Compound	Case	Theory	Remark	E(+1/0) − EV, with EV of amorphous Si₃N₄ [eV]	E(0/-1) − EV, with EV of amorphous Si₃N₄ [eV]
Si dangling bond (backed by three N) near the interface of SiO2 on Si3N4 (model 2)	2.3 Å into the a-Si₃N₄ from interface 1	HISS	one site in one model; the same calculation in HSE06 missed its lab check	1.82	3.33